Simulation summary

4H-SiC (space group P63mc), Ti(C) center, 4H polytype, hexagonal (h) C site, charge +2, Ti relaxed off the site, like an interstitial beside a vacancy, no free-carrier scattering, 1e20 defects/cm³, averaged over directions by PBEsol (partly with r2SCAN force constants) + T-matrix and Boltzmann transport (remark: the same calculation in r2SCAN missed its lab check on dopants that give free carriers; from a small supercell, whose images affect the defect strongly) -> lattice thermal conductivity κL at 300 K in the mass-only approximation for defect scattering 258 W/(m K)